Computed values

We ran PBEsol + Boltzmann transport with a constant mean free path on PdScSi (#62) (crystal structure from r2SCAN, cell edges b, a, c in order of increasing length) (remark: the same calculation in r2SCAN missed its lab check; so anisotropic that a polycrystal's value can lie far from the mean) and found that its Hall carrier density at 295 K from the absolute value of the average Hall coefficient is 3.27 ×10²² cm⁻³ and its Hall mobility μ_H at 295 K per nanometer of mean free path is 1.07 cm²/(V s).